{"formula": "p(2×2) asymmetric-dimer phase of bare Si(100)", "case": "band of the Si-Cl stretch of Cl bonded to Si (mixed with the motion of the slab's own bonds; one mode per cell) at the reacting site after the step HfCl4 → HfCl3* + Cl*, 1.2 nm² cell", "xc": "r²SCAN+rVV10", "remark": "the product may have lower forms", "harmonic wavenumber [cm-1]": 528}
{"formula": "hydroxylated (-111) face of monoclinic-phase HfO2 with singly coordinated OH at 2.3 nm⁻² and bridging OH at 2.3 nm⁻²", "case": "band of the O-H stretch of weakly hydrogen-bonded OH bonded to Hf (the higher in wavenumber of 2 such; one mode per cell) at the reacting site after the step O-H* + HfI4 → O-HfI3* + HI, 1.3 nm² cell", "xc": "GGA-PBEsol", "remark": "such values missed their lab check in r2SCAN+rVV10; the product may have lower forms", "harmonic wavenumber [cm-1]": 3627}
{"formula": "alpha-quartz silicon(IV) oxide", "case": "complex of substitutional carbon on the silicon site and substitutional germanium on the silicon site, charge 0, C1 symmetry, local vibrational mode: the 3rd highest of 5, in a phonon gap", "xc": "RPBE at r²SCAN's lattice", "remark": "its lab check passed, but had no case like this", "harmonic wavenumber [cm-1]": 918}
{"formula": "4H-carborundum", "case": "complex of a silicon antisite on the carbon site and an oxygen interstitial, 4H polytype, charge +2, C1 symmetry, local vibrational mode: the highest of 5, mostly of atoms other than the defect's O and Si, in a phonon gap", "xc": "r²SCAN", "remark": "its lab check passed, but had no case like this", "harmonic wavenumber [cm-1]": 721, "harmonic wavenumber (³⁰Si in place of ²⁸Si at the defect's Si) [cm-1]": 719, "harmonic wavenumber (¹³C in place of ¹²C at a C 2.32 Å from the defect's Si) [cm-1]": 714}
{"formula": "OH/H-terminated Ge(100)-(2×1) (one of each per dimer, all OH on the same side of the dimer row)", "case": "band of the O-H stretch of hydrogen-bonded OH bonded to Ge (one mode per cell) at the reacting site after the step O-H* + Hf(NMe2)4 → O-Hf(NMe2)3* + HNMe2, 1.3 nm² cell", "xc": "rev-vdW-DF2", "remark": "the product may have lower forms", "harmonic wavenumber [cm-1]": 3065}
{"formula": "HfZrO4", "sg": "Pc", "case": "C on O's site next to interstitial H, polar orthorhombic phase, Hf and Zr in alternate (001) planes, charge -1, at a 4-fold site of O, C1 symmetry, local vibrational mode: the 3rd highest of 3", "xc": "HSE06 at r²SCAN's lattice", "remark": "its lab check passed, but had no case like this; may lie within the host's longitudinal optical band", "harmonic wavenumber [cm-1]": 790}
{"formula": "clean β-Si3N4(0001) surface", "case": "band of the C-H stretch of CH3 bonded to C (the 3rd highest in wavenumber of 3 such; one mode per cell) at the reacting site after the step Hf(NEtMe)4 → Hf(NEtMe)3* + NEtMe*, 1.5 nm² cell", "xc": "GGA-PBEsol", "remark": "such values missed their lab check in r2SCAN+rVV10; the product may have lower forms", "harmonic wavenumber [cm-1]": 2796}
{"formula": "gaseous SbCl2Br", "case": "name: bromodichloroantimony", "xc": "ωB97X-D3(BJ)", "harmonic wavenumber (mode 1 of 6 in ascending order) [cm-1]": 104, "harmonic wavenumber (mode 2 of 6 in ascending order) [cm-1]": 116, "harmonic wavenumber (mode 3 of 6 in ascending order) [cm-1]": 144, "harmonic wavenumber (mode 4 of 6 in ascending order) [cm-1]": 275, "harmonic wavenumber (mode 5 of 6 in ascending order) [cm-1]": 379, "harmonic wavenumber (mode 6 of 6 in ascending order) [cm-1]": 394}
{"formula": "alpha-gallium mononitride", "case": "complex of substitutional scandium on the gallium site and a hydrogen interstitial, charge +1, Cs symmetry, local vibrational mode: the 2nd highest of 5, a bend or wag of H across its bond to N", "xc": "PBEsol at r²SCAN's lattice", "harmonic wavenumber [cm-1]": 969}
{"formula": "OH-terminated α-Al2O3(0001) with 15.3 bridging OH nm⁻²", "case": "band of the O-H stretch of OH bonded to two Al (the lower in wavenumber of 2 such; one mode per cell) at the reacting site before the step O-H* + SiMe3(NMe2) → O-SiMe3* + HNMe2, 1.4 nm² cell", "xc": "r²SCAN+rVV10", "remark": "such values missed their lab check in r2SCAN+rVV10", "harmonic wavenumber [cm-1]": 3806, "anharmonic wavenumber (Morse estimate) [cm-1]": 3619, "harmonic wavenumber with D in place of H [cm-1]": 2769}
{"formula": "hydroxylated β-Ga2O3(010), with 5.8 terminal OH and 5.8 bridging OH per nm²", "case": "band of the torsion of OH bonded to Ga (the higher in wavenumber of 2 such; 2 modes per cell), 1.4 nm² cell", "xc": "r²SCAN+rVV10", "remark": "such values missed their lab check in r2SCAN+rVV10; noisy force constants", "harmonic wavenumber (intensity-weighted mean) [cm-1]": 695, "harmonic wavenumber with D in place of H [cm-1]": 499}
{"formula": "cubic yttrium sesquioxide", "case": "complex of substitutional germanium on the yttrium site and substitutional nitrogen on the oxygen site, charge +4, C1 symmetry, local vibrational mode: the highest of 4 found about its light atoms", "xc": "RPBE at r²SCAN's lattice", "remark": "its lab check passed, but had no case like this", "harmonic wavenumber [cm-1]": 891}
{"formula": "clean AlN(10-10)", "case": "band of the wag of NH2 bonded to Al and N (one mode per cell) at the reacting site after the step N2H4(g) → N2H3* + H* (at two bonded surface atoms (bare Al and bare N)), 1.2 nm² cell", "xc": "rev-vdW-DF2", "remark": "the product may have lower forms", "harmonic wavenumber [cm-1]": 1163}
{"formula": "clean (111) surface of copper", "case": "band of the antisymmetric C-H stretch of CH2 bonded to C and S (mixed with the antisymmetric C-H stretch of CH3 bonded to C; one mode per cell) at the reacting site after the step EtSH → SEt* + H* (EtSH dissociates at a bond to H), 0.9 nm² cell", "xc": "rev-vdW-DF2", "remark": "such values missed their lab check in r2SCAN+rVV10; the product may have lower forms", "harmonic wavenumber [cm-1]": 2991}
{"formula": "indium gallium zinc oxide", "sg": "No. 10", "case": "complex of substitutional lithium on the zinc site and substitutional nitrogen on the oxygen site, Ga and Zn ordered in rows, charge +3, C1 symmetry, local vibrational mode: the 2nd highest of 3 found about its light atoms, an asymmetric O-N-O stretch", "xc": "HSE06 at r²SCAN's lattice", "remark": "its lab check passed, but had no case like this; further local modes may be missing", "harmonic wavenumber [cm-1]": 956}
{"formula": "gaseous Ir(NO)", "case": "name: nitrosyliridium", "xc": "ωB97X-D3(BJ)", "harmonic wavenumber (mode 1 of 4 in ascending order) [cm-1]": 362, "harmonic wavenumber (mode 2 of 4 in ascending order) [cm-1]": 363, "harmonic wavenumber (mode 3 of 4 in ascending order) [cm-1]": 728, "harmonic wavenumber (mode 4 of 4 in ascending order) [cm-1]": 1975}
{"formula": "hafnon (hafnium(IV) silicate)", "case": "complex of a silicon antisite on the hafnium site and a hydrogen interstitial, charge +1, C1 symmetry, local vibrational mode: the highest of 3, mainly a stretch of O-H", "xc": "HSE06 at r²SCAN's lattice", "remark": "rough, as the stretch pulls hard on its neighbours", "harmonic wavenumber [cm-1]": 3231}
{"formula": "hydroxylated cubic bixbyite In2O3(111) at a bridging OH coverage of 3.4 per nm²", "case": "band of the bend of OH bonded to Hf and In (the higher in wavenumber of 2 such; one mode per cell) at the reacting site after the step O-H* + HfCl4 → O-HfCl3* + HCl, 1.8 nm² cell", "xc": "GGA-PBEsol", "remark": "such values missed their lab check in r2SCAN+rVV10; the product may have lower forms", "harmonic wavenumber [cm-1]": 815}